Calculated properties

tetragonal Zr3Fe2Ir in P4/mmm, #123 / PET-OMat-S (machine-learned potential) / formation energy -0.4 eV/atom
orthorhombic W2VReTe8 in Imm2, #44 / rev-vdW-DF2 / formation energy -0.1 eV/atom
GdMn2Si2 in I4/mmm / PET-OMat-S (machine-learned potential) / formation energy -0.6 eV/atom
Ti6CuTeSe in P-6 / r²SCAN+SOC / formation energy -0.5 eV/atom
U4Pd3PtAu16 in P-43m / r2SCAN (remark: doubtful: it includes the strain energy of another functional's geometry) / formation energy -0.3 eV/atom
SrRu2O6 in P-31m / r2SCAN (remark: doubtful: a missing or small moment may come from starting with too little spin, or none) / formation energy -1.6 eV/atom
rhombohedral Sc4Ir3Ag in R-3m, #166 / HSE06 (remark: doubtful: it includes the strain energy of another functional's geometry) / formation energy -1.0 eV/atom
orthorhombic Sc3BiTe2 in Immm, #71 / optB86b-vdW (remark: doubtful: it includes the strain energy of another functional's geometry) / formation energy -1.0 eV/atom